Simulation summary

amorphous SiO₂ with 4.1 OH/nm², reaction [C2H3O2]* + WCl5 → Cl* + [C2H3O2]WCl4 at a full inhibitor layer of acetic acid (bound by AcOH + OH* → C2H3O2* + H2O; 3.4 per nm²), 10 Pa gas pressure, 1.45 nm² cell
functional: transition-state theory on r2SCAN+rVV10
remark: not checked against measurements; an unconfirmed saddle; one patch of a glass that a learned potential made; the slab has a lower form; with estimated vibrations
log10 of the site-normalized net reaction rate in s⁻¹ at 250 °C, with competing channels neglected: -5.6
log10 of the site-normalized net reaction rate in s⁻¹ at 400 °C, with competing channels neglected: -4.4
log10 of the site-normalized net reaction rate in s⁻¹ at 550 °C, with competing channels neglected: -3.7

non-crystalline Si₃N₄ with 4.3 surface NH₂ and 4.3 surface NH per square nanometer, reaction RuCpEt(CO)2 → Ru(C5H5)Et(CO)* + CO (RuCpEt(CO)2 = dicarbonyl(cyclopentadienyl)(ethyl)ruthenium) at a full inhibitor layer of acetylacetone (enol) (bound by Hacac + NH2* → C5H7O2* + NH3; 3.4 per nm²), 10 Pa gas pressure, 1.16 nm² cell
functional: transition-state theory on HSE06-D3(BJ)//r2SCAN+rVV10
remark: not checked against measurements; a structure isn't fully relaxed; from a constrained structure, not a true saddle; its edge-sharing tetrahedra may be unusually reactive; one patch of a glass that a learned potential made; the final products' energy is unknown; the slab has a lower form; with estimated vibrations
log10 of the site-normalized net reaction rate in s⁻¹ at 150 °C, with competing channels neglected: -85.4
log10 of the site-normalized net reaction rate in s⁻¹ at 250 °C, with competing channels neglected: -69.2
log10 of the site-normalized net reaction rate in s⁻¹ at 350 °C, with competing channels neglected: -58.2